Simulation summary

At the r2SCAN+rVV10 level, tetragonal MnGeO<sub>4</sub> (space group I4<sub>1</sub>md, no. 109) shows a density of 5.74 g cm⁻³, a signed distance to the hull of all other phases (positive above) of 7 meV per atom and a crystal binding energy relative to isolated atoms of 5.11 eV atom⁻¹.

At the r2SCAN level, tetragonal intermetallic IrPt (space group P4/nmm, no. 129) shows an E<sub>f</sub> of 0.01 eV atom⁻¹.